First-principles data

gaseous tantalum pentafluoride (TaF5), Ta atom (bonded to 5 F), free molecule / r²SCAN+rVV10 / shortest Ta–F bond length: 1.84 angstrom / d<sub>max</sub>(Ta–F): 1.88 angstrom
amorphous SiO2 with 4.1 OH per nm², Ta atom (bonded to 5 F, and to O of the surface) of intact adsorbed TaF5, coverage 0.69 per nm² / r²SCAN+rVV10 (remark: one small patch, and a learned potential made the glass; the surface is metastable, as it has a lower form) / shortest Ta–F bond length: 1.84 angstrom / d<sub>max</sub>(Ta–F): 1.92 angstrom / distance from adsorbate Ta to the bonded surface O atom: 2.20 angstrom / vertical offset Δz from the highest non-H atom of the pre-adsorption surface: 2.0 angstrom